Simulation summary

[DFT (r2SCAN)] Y₂Ir₂Si (space group C2/c): formation energy = -1.0 eV per atom
[DFT (r2SCAN)] Nb2O2(Se2O5)(SeO3)2 (space group Pc): formation energy = -1.5 eV per atom
[DFT (r2SCAN)] Ti3GaC2 (space group P63/mmc): formation energy = -0.9 eV per atom
[r2SCAN+rVV10] A15 Ti₃Au: formation energy = -0.4 eV per atom